PBEsol predicts that Al<sub>2</sub>InSbAs<sub>2</sub> [Cm, no. 8] has a bulk modulus K of 60 GPa. SevenNet-0 (machine-learned potential) predicts that Co<sub>4</sub>Nb<sub>3</sub>TaSi<sub>4</sub> [P-43m, no. 215] has a mean atomic volume of 15.0 A^3/atom.